Calculated properties

[r2SCAN+DMFT on the frontier bands at 600 K] O3-KCrS2: single-axis instantaneous local moment (frontier-band DMFT) = 2.99 μB
[r2SCAN+DMFT on the frontier bands at 600 K with U = 4.5 eV and J = 0.57 eV] AlVO3 [P-1], u: 4.5, j: 0.57, bands: r2scan, kelvin: 600: single-axis instantaneous local moment (frontier-band DMFT) = 1.99 μB
[r2SCAN+DMFT on the frontier bands at 600 K] ScCrO3 [Pnma]: single-axis instantaneous local moment (frontier-band DMFT) = 2.99 μB
[r2SCAN+DMFT on the frontier bands at 600 K] Ge2MoO6 [C2/c]: single-axis instantaneous local moment (frontier-band DMFT) = 2 μB
[r2SCAN+DMFT on the frontier bands at 600 K] perovskite HoVO3 (remark: 4f moments left out): single-axis instantaneous local moment (frontier-band DMFT) = 1.99 μB
[r2SCAN+DMFT on the frontier bands at 600 K] MgV2O5 [Cmcm]: single-axis instantaneous local moment (frontier-band DMFT) = 1 μB
[r2SCAN+DMFT on the frontier bands at 600 K] CaVO2 [R-3m]: single-axis instantaneous local moment (frontier-band DMFT) = 2.97 μB
[r2SCAN+DMFT on the frontier bands at 600 K] K2VO3 [Cmcm]: single-axis instantaneous local moment (frontier-band DMFT) = 1 μB
[r2SCAN+DMFT on the frontier bands at 600 K] GeV2O6 [P-1]: single-axis instantaneous local moment (frontier-band DMFT) = 1 μB
[r2SCAN+DMFT on the frontier bands at 600 K] Al2VO5 [Cmcm], bands: r2scan, kelvin: 600: single-axis instantaneous local moment (frontier-band DMFT) = 1 μB